Computed values

[PBEsol ΔSCF on r2SCAN+rVV10 geometries] α-cristobalite SiO2(101) surface with 4.9 single silanol groups per nm², C atom (in C8H13HfO; bonded to H, 2 C and Hf; one of 4 alike) of the adsorbed product of the step O-H* + Hf(MeCp)2Me(OMe) → O-Hf(MeCp)Me(OMe)* + MeCpH, adsorbed at a surface density of 0.61 × 10¹⁴ per cm² (remark: not checked against measurements; the product may have lower forms): core-level C 1s binding-energy shift (relative to C bonded to H, 2 C and Hf in gaseous Hf(MeCp)2Me(OMe), 1.42, 1.42 and 2.50 Å from its heavy neighbours) = 0.24 eV